First-principles data

compound; space group; functional; ΔH_f [eV per atom]
layered lithium niobite; -; DFT (r2SCAN); -2.6
Mo3Al4Ge2; C2; DFT (r2SCAN); -0.3